{"formula": "Ir4 La1 O24 Sr7 Ta4", "sg": "P1", "xc": "r2SCAN meta-GGA", "cell volume per atom [Å3/atom]": 12.7}
{"formula": "Fe3Co2", "sg": "R-3m", "xc": "r2SCAN meta-GGA", "cell volume per atom [Å3/atom]": 11.4}